a bilayer of α-In2Se3-type In2Te3 (fourfold side down) with its upper layer shifted 7/12 of the cell's long diagonal from AbBcA AbBcA stacking (sites lettered from the bottom, anions in capitals, AbBcA BcCaB is at 1/3) was studied in r²SCAN+rVV10 (remark: not checked against measurements; rough, as the gap is nearly or fully closed; a layer's own planes slip at some shifts, so it may keep its form only by symmetry), where its energy relative to AbBcA BcCaB stacking equals 18.76 meV per unit cell, its vdW gap d_vdW (atomic plane to atomic plane) equals 3.414 Å and its potential step (top vacuum minus bottom vacuum) equals -1842.2 mV.
a bilayer of α-In2Se3-type Al2Se3 (fourfold side down) in AbBcA CaAbC stacking (sites lettered from the bottom, anions in capitals) was studied in DFT-LDA (remark: not checked against measurements; rough, as the gap is nearly or fully closed), where its energy relative to AbBcA BcCaB stacking equals 4.16 meV per unit cell, its vdW gap d_vdW (atomic plane to atomic plane) equals 3.195 Å, its potential step (top vacuum minus bottom vacuum) equals -3246.9 mV, its rigid-layer shear mode frequency equals 12.7 1/cm and its out-of-plane rigid-layer mode frequency equals 25.7 1/cm.